Computed values

r2SCAN meta-GGA predicts that orthorhombic In2MgO4 (#74) (at 300 K) has a grain-interior phonon thermal conductivity parallel to a at 100 nm grain size of 8.7 W/m-K, a κL along b in a single 100 nm grain of 9.4 W/m-K and a c-axis lattice thermal conductivity of a single 100 nm grain of 7.0 W/m-K. r2SCAN+U and HSE06 gives Fe6OF11 (Cm) a static dielectric constant of 8. r2SCAN meta-GGA gives orthorhombic GeSc3Se2 (#71) an energy of the highest-frequency phonon mode of 32 meV. r2SCAN+U gives tetragonal CoO4Zn2 (#91) (at 600 K) a frequency at which the normalised accumulated lattice thermal conductivity reaches 50% of 56 cm-1 and a frequency at which the normalised accumulated lattice thermal conductivity reaches 90% of 100 cm-1. r2SCAN meta-GGA predicts that Y(CO3)F (P-62m) has an ordinary refractive index of 1.714 and a n (E ∥ c) of 1.825. r2SCAN meta-GGA gives orthorhombic antiperovskite Ca3OSi (#62) (at 300 K) a lattice component of thermal conductivity (κl) of 3.4 W/m-K, a lattice thermal conductivity without isotope scattering of 3.5 W/m-K, a lattice thermal conductivity κL for 100 nm grains of 3.1 W/m-K, a thermal diffusivity due to phonons of 1.9 mm²/s, a volumetric heat capacity at constant volume of 1.79 MJ/(m³ K) and a mode-heat-capacity-weighted average anharmonic linewidth as a percentage of frequency of 2.7. r2SCAN + SOC gives electron transport in tetragonal O12Pb4Ti3Zr (#107) a (PF/τ)_max (300 K) of 13 ×10¹⁰ W/(m K² s), a (PF/τ)_max (600 K) of 23 ×10¹⁰ W/(m K² s) and a (PF/τ)_max (900 K) of 30 ×10¹⁰ W/(m K² s). r2SCAN+rVV10 predicts that tetragonal HgMgP4Sn2 (#82) has an E_hull of 43 meV/atom, a cohesive energy of the solid of 3.16 eV per atom, a theoretical density of 4.88 g/cm³ and an energy of formation including the spin-orbit interaction of -0.213 eV per atom.